Calculated properties

Calculations on orthorhombic Cu2SiSeTe2 (space group Cmc21) with DFT (PBEsol) yield a mean atomic volume of 23.6 Å³/atom. Calculations on tetragonal Ti2CO (space group I41/amd) with DFT (r2SCAN) yield a mean atomic volume of 10.0 Å³/atom. With DFT (r2SCAN), we obtain for orthorhombic IrPTe (space group Pmn21) a mean atomic volume of 19.3 Å³/atom. With PET-MAD-S 1.6 (machine-learned potential), we obtain for rhombohedral Al3Ag2 (space group R-3m) a mean atomic volume of 16.4 Å³/atom. With SevenNet-l3i5 (machine-learned potential), we obtain for tetragonal Mo8Nb (space group I4/mmm) a mean atomic volume of 16.1 Å³/atom. With SevenNet-0 (machine-learned potential), we obtain for rhombohedral GaZnPdCa (space group R3m) a mean atomic volume of 20.9 Å³/atom. Calculations on hexagonal NiPtCo4 (space group P6/mmm) with EAM (force field) yield a mean atomic volume of 11.5 Å³/atom. Calculations on NiPtSi4 (space group P4/mmm) with SCAN yield a mean atomic volume of 14.3 Å³/atom. With TM, we obtain for tetragonal Mo2TaC2 (space group P4/mbm) a mean atomic volume of 11.3 Å³/atom. Calculations on tetragonal Ag8Rh (space group I4/mmm) with DFT (r2SCAN) yield a mean atomic volume of 16.9 Å³/atom. With PET-MAD-S 1.6 (machine-learned potential), we obtain for hexagonal PdTi2N (space group P63/mmc) a mean atomic volume of 12.6 Å³/atom. Calculations on SrSb2 (space group P21/m) with DFT (PBEsol) yield a mean atomic volume of 30.3 Å³/atom.